Compound, Method, Remark, Result
amorphous Al₀.₆Bi₀.₄O₁.₅, r²SCAN+rVV10, a learned potential made the glass, density (d) 5.945 g/cm3; modulus of elasticity in tension 82.5 GPa; average cation coordination number 4.76; average bond length 2.023 angstrom; energy of formation ΔE_f -2.46 eV/atom
amorphous Sn₀.₅₆Zn₀.₃₇In₀.₀₇Ox, r²SCAN+rVV10, a learned potential made the glass, density (d) 6.384 g/cm3; modulus of elasticity in tension 119 GPa; average cation coordination number 5.39; average bond length 2.054 angstrom; energy of formation ΔE_f -1.72 eV/atom
amorphous Ga10Si8Te82, a learned potential, -, mass per unit volume 5.288 g/cm3; number density (ρ_N) 27.97 atoms/nm³; average coordination 2.578
amorphous Co60P25B15, DFT (r2SCAN), a learned potential made the glass, density (d) 7.240 g/cm3; mean coordination number ⟨r⟩ 10.5; average bond length 2.368 angstrom; energy of formation ΔE_f -0.184 eV/atom
amorphous In₀.₄₃Zn₀.₃Sn₀.₁₄Ga₀.₁₃O₁.₄₂, r²SCAN+rVV10, a learned potential made the glass, density (d) 6.238 g/cm3; modulus of elasticity in tension 107 GPa; average cation coordination number 5.05; average bond length 2.066 angstrom; energy of formation ΔE_f -1.74 eV/atom
amorphous Zn₀.₇₈In₀.₂₂Ox, r²SCAN+rVV10, a learned potential made the glass, density (d) 5.852 g/cm3; modulus of elasticity in tension 90.3 GPa; average cation coordination number 4.39; average bond length 2.031 angstrom; energy of formation ΔE_f -1.57 eV/atom
amorphous Zn51In36Sn13 oxide, r²SCAN+rVV10, a learned potential made the glass, density (d) 6.381 g/cm3; modulus of elasticity in tension 110 GPa; average cation coordination number 4.99; average bond length 2.074 angstrom; energy of formation ΔE_f -1.68 eV/atom
amorphous Ge₀.₂As₀.₁₆Te₀.₆₄, r²SCAN+rVV10, a learned potential made the glass, density (d) 5.386 g/cm3; modulus of elasticity in tension 20.5 GPa; mean coordination number ⟨r⟩ 2.63; average bond length 2.665 angstrom; energy of formation ΔE_f 0.0763 eV/atom
amorphous Zr56Y44 oxide, r²SCAN+rVV10, a learned potential made the glass, density (d) 5.406 g/cm3; modulus of elasticity in tension 133 GPa; average cation coordination number 6.57; average bond length 2.213 angstrom; energy of formation ΔE_f -3.75 eV/atom
"amorphous hafnium aluminum oxynitride (Al/(Hf+Al) = 0.18, N/(N+O) = 0.14)", r²SCAN+rVV10, a learned potential made the glass, density (d) 8.716 g/cm3; modulus of elasticity in tension 168 GPa; average cation coordination number 5.93; average bond length 2.066 angstrom; energy of formation ΔE_f -3.33 eV/atom
"amorphous zirconium yttrium oxynitride (Y/(Zr+Y) = 0.36, N/(N+O) = 0.5)", r²SCAN+rVV10, a learned potential made the glass, density (d) 5.331 g/cm3; modulus of elasticity in tension 125 GPa; average cation coordination number 5.72; average bond length 2.216 angstrom; energy of formation ΔE_f -2.67 eV/atom
amorphous Al54Y32Sr14 oxynitride with 12% N, r²SCAN+rVV10, a learned potential made the glass, density (d) 4.063 g/cm3; modulus of elasticity in tension 111 GPa; average cation coordination number 5.21; average bond length 2.145 angstrom; energy of formation ΔE_f -3.17 eV/atom
amorphous 40.7Ta₂O₅·40HfO₂·7.4Nb₂O₅·11.9MgO, r²SCAN+rVV10, a learned potential made the glass, density (d) 7.572 g/cm3; modulus of elasticity in tension 98.2 GPa; average cation coordination number 5.89; average bond length 2.017 angstrom; energy of formation ΔE_f -3.18 eV/atom
amorphous Fe₀.₅₅Ti₀.₂B₀.₂₅, DFT (r2SCAN), a learned potential made the glass, density (d) 6.467 g/cm3; mean coordination number ⟨r⟩ 11.9; average bond length 2.495 angstrom; energy of formation ΔE_f -0.117 eV/atom
"amorphous hafnium silicon oxynitride (Si/(Hf+Si) = 0.08, N/(N+O) = 0.12)", r²SCAN+rVV10, a learned potential made the glass, density (d) 9.191 g/cm3; modulus of elasticity in tension 152 GPa; average cation coordination number 6.15; average bond length 2.091 angstrom; energy of formation ΔE_f -3.40 eV/atom
amorphous Al₀.₅₅Ta₀.₃₁Si₀.₁₄O₁.₈₈, a learned potential, -, mass per unit volume 4.468 g/cm3; number density (ρ_N) 73.84 atoms/nm³; average cation coordination number 4.652
amorphous Si90B5Mg5 oxynitride with 74% N, r²SCAN+rVV10, a learned potential made the glass, density (d) 2.908 g/cm3; modulus of elasticity in tension 203 GPa; average cation coordination number 3.99; average bond length 1.732 angstrom; energy of formation ΔE_f -1.47 eV/atom
amorphous Al₀.₅Ta₀.₃₆Si₀.₁₄O₁.₉₃, r²SCAN+rVV10, a learned potential made the glass, density (d) 5.095 g/cm3; modulus of elasticity in tension 107 GPa; average cation coordination number 4.82; average bond length 1.849 angstrom; energy of formation ΔE_f -3.08 eV/atom
amorphous Bi₀.₅₃Nb₀.₃₈Ti₀.₀₉O₁.₉₃, r²SCAN+rVV10, a learned potential made the glass, density (d) 6.799 g/cm3; modulus of elasticity in tension 59.9 GPa; average cation coordination number 5.62; average bond length 2.156 angstrom; energy of formation ΔE_f -2.23 eV/atom
"amorphous Mo-Ta (50 at.% Ta, balance Mo)", DFT (r2SCAN), a learned potential made the glass, density (d) 13.24 g/cm3; mean coordination number ⟨r⟩ 12.9; average bond length 2.950 angstrom; energy of formation ΔE_f 0.187 eV/atom
amorphous Fe₀.₆₆Co₀.₂₃P₀.₁₁, DFT (r2SCAN), a learned potential made the glass, density (d) 7.601 g/cm3; mean coordination number ⟨r⟩ 12.6; average bond length 2.569 angstrom; energy of formation ΔE_f -0.0401 eV/atom
"amorphous zirconium hafnium oxynitride (Hf/(Zr+Hf) = 0.15, N/(N+O) = 0.09)", r²SCAN+rVV10, a learned potential made the glass, density (d) 6.161 g/cm3; modulus of elasticity in tension 149 GPa; average cation coordination number 6.45; average bond length 2.137 angstrom; energy of formation ΔE_f -3.47 eV/atom
amorphous Hf₀.₅₉Nb₀.₂Ti₀.₁₁Al₀.₁O₂.₀₅, r²SCAN+rVV10, a learned potential made the glass, density (d) 7.263 g/cm3; modulus of elasticity in tension 136 GPa; average cation coordination number 6.09; average bond length 2.048 angstrom; energy of formation ΔE_f -3.44 eV/atom
amorphous Nb₀.₆₂Ti₀.₂Al₀.₁₁Si₀.₀₇O₂.₂₅, r²SCAN+rVV10, a learned potential made the glass, density (d) 4.119 g/cm3; modulus of elasticity in tension 85.7 GPa; average cation coordination number 5.34; average bond length 1.923 angstrom; energy of formation ΔE_f -2.95 eV/atom